First-principles data

Calculations on AcFeN3 in #12 with r²SCAN yield an occupation n_2p per N atom of 3.6 and an occupied N 2p band center relative to the valence band maximum of -5.20 eV.